{"compound": "Zr2AgCd", "space_group": "P4/mmm", "method": "r²SCAN, with faces that a learned potential relaxed and DFT didn't", "formation energy of a 5 nm nanoparticle from MLIP-relaxed slabs (no DFT relaxation) [eV/atom]": 0.220}
{"compound": "Sc₇SbS₅", "space_group": "Cmcm, orthorhombic", "system": "face: (0 0 1)", "method": "r²SCAN+rVV10, with faces that a learned potential relaxed and DFT didn't", "formation energy of a 5 nm nanoparticle from MLIP-relaxed slabs (no DFT relaxation) [eV/atom]": -1.694}
{"compound": "Ni2VTe3", "space_group": "P63/mmc", "method": "r²SCAN, with faces that a learned potential relaxed and DFT didn't", "formation energy of a 5 nm nanoparticle from MLIP-relaxed slabs (no DFT relaxation) [eV/atom]": -0.162}
{"compound": "Ti2Si2O7", "space_group": "C2/m", "method": "r²SCAN, with faces that a learned potential relaxed and DFT didn't", "formation energy of a 5 nm nanoparticle from MLIP-relaxed slabs (no DFT relaxation) [eV/atom]": -2.938}
{"compound": "Sr₁₆Mn₈O₂₉", "space_group": "P1, triclinic", "method": "r²SCAN+U, with faces that a learned potential relaxed and DFT didn't", "formation energy of a 5 nm nanoparticle from MLIP-relaxed slabs (no DFT relaxation) [eV/atom]": -2.645}
{"compound": "ordered Sn₀.₇₅Si₀.₂₅", "space_group": "P-4m2, tetragonal", "system": "face: (0 0 1)", "method": "r²SCAN+rVV10, with faces that a learned potential relaxed and DFT didn't", "formation energy of a 5 nm nanoparticle from MLIP-relaxed slabs (no DFT relaxation) [eV/atom]": 0.318}
{"compound": "AuTi₅N₄", "space_group": "P6₃/mmc, hexagonal", "method": "r²SCAN, with faces that a learned potential relaxed and DFT didn't", "formation energy of a 5 nm nanoparticle from MLIP-relaxed slabs (no DFT relaxation) [eV/atom]": -1.440}
{"compound": "Na3Sr4Al5", "space_group": "P63/mmc", "system": "face: (0 0 1)", "method": "r²SCAN+rVV10, with faces that a learned potential relaxed and DFT didn't", "formation energy of a 5 nm nanoparticle from MLIP-relaxed slabs (no DFT relaxation) [eV/atom]": -0.026}